Calculated properties

crystal; symmetry; case; method; remark; result
geikielite (MgTiO3); R-3; neutral vacant Ti site (VTi), 40-atom cell, from the pure elements; GGA-PBEsol; -; energy of formation 15.42 eV
NbSiC2; P6_3mc; neutral Si-on-C antisite defect (SiC) (next to 1 Nb and 3 Si), 32-atom cell, from the pure elements; vdW-DF-C09; doubtful: it includes the strain energy of another functional's geometry; energy of formation 2.26 eV
AgCuIn4; I422; (100) face, 13.5 Å film; GGA-PBEsol; -; DOS within ~0.2 eV of EF 0.419 states/eV per atom
TaW; -; (100) thin film, about 11 Å thick, with Al for the outermost W; r²SCAN; -; DOS within ~0.2 eV of EF 0.636 states/eV per atom
ordered In0.5Ga0.25Al0.25N; P3m1; neutral vacant Al site (VAl), 32-atom cell, from the pure elements; GGA-PBEsol; -; energy of formation 8.51 eV
HfNbN2; Pmmn; (001) face, 15.8 Å film; optB88-vdW; -; work function 3.19 eV
w-BN; P6_3mc; (11-20) face, 8.9 Å film; GGA-PBEsol; doubtful: it includes the strain energy of another functional's geometry; specific surface energy 2.53 J/m2
PtPdGeSi; P2_1/m; -; PET-MAD-S 1.6 (machine-learned potential); -; formation enthalpy -0.52 eV atom⁻¹